We ran r2SCAN meta-GGA on amorphous CoScB alloy (atomic ratio Co:Sc:B = 62:13:25) (remark: a learned potential made the glass) and found that its density is 6.991 g/cc, its average coordination number Z is 11.9, its mean bond length is 2.464 angstrom and its energy of formation is -0.126 eV/atom.
When amorphous Hf90Al10 oxide is calculated with r2SCAN with HSE06's shift (remark: a learned potential made the glass), the theoretical optical band gap (Tauc) is 5.45 eV and the n(633 nm) is 2.059.
We ran r2SCAN+rVV10 on a-Hf–Ti–O (30.3 at.% Hf, 3 at.% Ti and 66.7 at.% O) (remark: a learned potential made the glass) and found that its density is 8.885 g/cc, its elastic modulus is 150 GPa, its average coordination number of the cations is 6.27, its mean bond length is 2.086 angstrom and its energy of formation is -3.69 eV/atom.
When a-Hf–Nb–Si–Sr–O (18.2 at.% Hf, 5.7 at.% Nb, 5.7 at.% Si, 4 at.% Sr and 66.3 at.% O) is calculated with r2SCAN with HSE06's shift (remark: a learned potential made the glass), the theoretical optical band gap (Tauc) is 4.48 eV and the n(633 nm) is 1.974.
When a-GeSbSe (atomic ratio Ge:Sb:Se = 9:30:61) is calculated with r2SCAN with HSE06's shift (remark: a learned potential made the glass), the n(1550 nm) is 3.093.
We ran r2SCAN meta-GGA on a-Si–P–La–O (21.6 at.% Si, 8.4 at.% P, 2.3 at.% La and 67.7 at.% O) (remark: a learned potential made the glass) and found that its static relative permittivity is 5.06.
When a-Hf–Si–Sr–O (19.5 at.% Hf, 12 at.% Si, 2.7 at.% Sr and 65.8 at.% O) is calculated with r2SCAN meta-GGA (remark: a learned potential made the glass), the static relative permittivity is 12.3.
When a-Sn–Zr–Zn–O (27.2 at.% Sn, 4.8 at.% Zr, 2 at.% Zn and 66 at.% O) is calculated with r2SCAN meta-GGA (remark: a learned potential made the glass), the static relative permittivity is 14.9.
When amorphous C35H30Si21N14 at 2.013 g/cm³ is calculated with r2SCAN+rVV10 (remark: a learned potential made the glass), the elastic modulus is 108 GPa, the average coordination number Z is 3.44, the mean bond length is 1.724 angstrom, the energy of formation is -0.118 eV/atom and the pressure is -1.6 GPa.
We ran r2SCAN with HSE06's shift on a-InGeTe (atomic ratio In:Ge:Te = 19:24:57) (remark: a learned potential made the glass) and found that its n(1550 nm) is 4.309.
We ran r2SCAN with HSE06's shift on a-Si–Al–Y–O (28.2 at.% Si, 3.4 at.% Al, 2.7 at.% Y and 65.6 at.% O) (remark: a learned potential made the glass) and found that its theoretical optical band gap (Tauc) is 6.70 eV and its n(633 nm) is 1.514.
When a-Hf–Nb–O (24.7 at.% Hf, 7.4 at.% Nb and 67.9 at.% O) is calculated with r2SCAN meta-GGA (remark: a learned potential made the glass), the static relative permittivity is 19.3.
When amorphous Si50La34B16 oxide is calculated with r2SCAN+rVV10 (remark: a learned potential made the glass), the density is 3.945 g/cc, the elastic modulus is 67.6 GPa, the average coordination number of the cations is 4.96, the mean bond length is 2.042 angstrom and the energy of formation is -3.22 eV/atom.
We ran HSE06 hybrid DFT on a-Si–Y–Sc–O (22.1 at.% Si, 7.8 at.% Y, 5.7 at.% Sc and 64.4 at.% O) (remark: a learned potential made the glass) and found that its theoretical band gap including tail states is 5.50 eV.
We ran r2SCAN+rVV10 on a-SbSe (atomic ratio Sb:Se = 15:85) (remark: a learned potential made the glass) and found that its density is 4.580 g/cc, its elastic modulus is 13.5 GPa, its mean bond length is 2.482 angstrom and its energy of formation is 0.00193 eV/atom.
When amorphous Si78H22 at 2.096 g/cm³ is calculated with r2SCAN+rVV10 (remark: a learned potential made the glass), the elastic modulus is 84.2 GPa, the average coordination number Z is 4.01, the mean bond length is 2.348 angstrom, the energy of formation is 0.230 eV/atom and the pressure is 1.1 GPa.
When a-Si–Al–Ti–B–O (20.2 at.% Si, 5.6 at.% Al, 5.2 at.% Ti, 3.8 at.% B and 65.1 at.% O) is calculated with r2SCAN with HSE06's shift (remark: a learned potential made the glass), the n(633 nm) is 1.563.
When a-Ta–Zn–Ti–O (21.7 at.% Ta, 5 at.% Zn, 4.7 at.% Ti and 68.6 at.% O) is calculated with r2SCAN meta-GGA (remark: a learned potential made the glass), the static relative permittivity is 19.8.
We ran r2SCAN+rVV10 on amorphous In49Si25Sn19Ga7 oxide (remark: a learned potential made the glass) and found that its density is 5.594 g/cc, its elastic modulus is 98.1 GPa, its average coordination number of the cations is 5.18, its mean bond length is 2.015 angstrom and its energy of formation is -2.10 eV/atom.
When amorphous Ta56Zr44 oxide is calculated with r2SCAN+rVV10 (remark: a learned potential made the glass), the density is 7.058 g/cc, the elastic modulus is 113 GPa, the average coordination number of the cations is 6.17, the mean bond length is 2.052 angstrom and the energy of formation is -3.29 eV/atom.
When amorphous Al61Si39 oxide is calculated with r2SCAN with HSE06's shift (remark: a learned potential made the glass), the theoretical optical band gap (Tauc) is 6.06 eV and the n(633 nm) is 1.575.
When amorphous Al87La13 oxide is calculated with r2SCAN with HSE06's shift (remark: a learned potential made the glass), the n(633 nm) is 1.731.
When a-Bi–Zr–Ti–O (19.4 at.% Bi, 13.9 at.% Zr, 3.3 at.% Ti and 63.4 at.% O) is calculated with r2SCAN+rVV10 (remark: a learned potential made the glass), the density is 7.198 g/cc, the elastic modulus is 75.0 GPa, the average coordination number of the cations is 5.68, the mean bond length is 2.195 angstrom and the energy of formation is -2.48 eV/atom.
We ran r2SCAN meta-GGA on amorphous Si89Sr11 oxynitride with 87% N (remark: a learned potential made the glass) and found that its static relative permittivity is 9.03.
We ran r2SCAN+rVV10 on a-La–Ti–Hf–O (19 at.% La, 11.3 at.% Ti, 6.2 at.% Hf and 63.5 at.% O) (remark: a learned potential made the glass) and found that its density is 6.126 g/cc, its elastic modulus is 95.3 GPa, its average coordination number of the cations is 6.41, its mean bond length is 2.284 angstrom and its energy of formation is -3.66 eV/atom.
When a-GeTeSe (atomic ratio Ge:Te:Se = 20:21:59) is calculated with r2SCAN with HSE06's shift (remark: a learned potential made the glass; this method failed a lab check: Tauc gap, between like materials), the theoretical optical band gap (Tauc) is 1.26 eV.
We ran r2SCAN with HSE06's shift on amorphous B37N28H27Si8 at 1.893 g/cm³ (remark: a learned potential made the glass; this method failed a lab check: refractive index) and found that its n(633 nm) is 2.074.
When a-Ca–Si–Al–O (17.1 at.% Ca, 13.4 at.% Si, 10.2 at.% Al and 59.3 at.% O) is calculated with r2SCAN with HSE06's shift (remark: a learned potential made the glass), the theoretical optical band gap (Tauc) is 6.12 eV and the n(633 nm) is 1.645.
We ran r2SCAN meta-GGA on amorphous Ti61Pb39 oxide (remark: a learned potential made the glass) and found that its static relative permittivity is 27.7.
When amorphous Ta52Zn19Ti17Ge12 oxide is calculated with r2SCAN+rVV10 (remark: a learned potential made the glass), the density is 6.549 g/cc, the elastic modulus is 101 GPa, the average coordination number of the cations is 5.31, the mean bond length is 1.946 angstrom and the energy of formation is -2.75 eV/atom.
We ran r2SCAN+D3 on a-AsSe (atomic ratio As:Se = 37:63) (remark: a learned potential made the glass) and found that its theoretical E_g excluding tail states is 1.67 eV.
When a-Ta–Al–Hf–O (14.8 at.% Ta, 12.2 at.% Al, 5.9 at.% Hf and 67.1 at.% O) is calculated with r2SCAN meta-GGA (remark: a learned potential made the glass), the static relative permittivity is 14.6.